DFT results

| Crystal | System | Method | Remark | Result |
|---|---|---|---|---|
| amorphous InGaZnO4 | Zn atom (bonded to 4 O; 2.51 Å from the defect) at interstitial H (charge +1; as a hydroxyl; nearest metals Zn at 2.3 Å, Zn at 2.4 Å, Zn at 2.5 Å, In at 2.5 Å and In at 2.7 Å) | r²SCAN | such values missed their lab check; a learned potential made the glass; the sign means little, as η is near 1 | ⁶⁷Zn NMR quadrupolar coupling parameter C_Q 15.6 MHz; asymmetry parameter of the nuclear quadrupole interaction 0.93 |
| methylated amorphous SiO2 with 2.8 × 10¹⁴ Si-CH3/cm² and 1.4 × 10¹⁴ OH/cm² (SiOCH model) | reaction OH* + Si(nBu)(OH)3 → C4H11O3Si* + H2O (Si(nBu)(OH)3 = butyltrihydroxysilane), 1.45 nm² surface unit cell | rev-vdW-DF2//r2SCAN+rVV10 | r2SCAN+rVV10 missed its lab check on barriers; one patch of a glass that a learned potential made; the slab may have a lower form | reaction barrier from the adsorbed state 1.46 eV; transition-state energy relative to the separated reactants 0.41 eV |